Calculated properties

- amorphous Ga2O3 (a-Ga2O3), Ga atom (neighbours O at 1.85, 1.87 and 1.91 Å; H at 1.54 Å; nearest metal Ga at 3.02 Å; 1.54 Å from the defect) at interstitial H (charge -1; as H on metal; nearest metals Ga at 1.5 Å, Ga at 2.2 Å, Ga at 2.7 Å, Ga at 2.8 Å and Ga at 2.9 Å): LAK ΔSCF on r²SCAN geometries (remark: not checked against measurements; a learned potential made the glass; usually not the lowest form at this charge; without the cell's charged background, about 0.2 eV higher per unit of positive charge) Ga 2p binding energy relative to the average for gallium in the defect-free film -0.30 eV